Simulation summary

Li2Sc2CO2 in R-3m, rhombohedral
functional: r²SCAN
ε_s: 36.1

Li5Sc4WIr4CuSn5 in I-4, tetragonal
functional: r2SCANh
ε_s: 26.9

CuAlSiAs2S in C222_1, orthorhombic
functional: r2SCANh
ε_s: 10.5

LiCr(TeO3)2 in P3, trigonal
functional: r2SCAN+U, with HSE06's ε∞
ε_s: 9.0

K2NaPO4 in Pnma, orthorhombic
functional: r²SCAN
ε_s: 6.7

SrAl4O7 in C2/c, monoclinic
functional: r²SCAN
ε_s: 7.2

BeVF4 in Cmcm
functional: r2SCAN+rVV10, with HSE06's ε∞
ε_s: 4.2

HfTiSnO6 in Pna2_1, orthorhombic
functional: r²SCAN
ε_s: 24.8

HgZn4Si5As10 in C2
functional: r2SCANh
ε_s: 12.8

LiAl(CN2)2 in I-42d, tetragonal
functional: B3LYP
ε_s: 5.4

ZnAlON in I4_1md, tetragonal
functional: r2SCANh
ε_s: 22.1

GeSi2O6 in P2_12_12_1, orthorhombic
functional: r²SCAN
ε_s: 4.4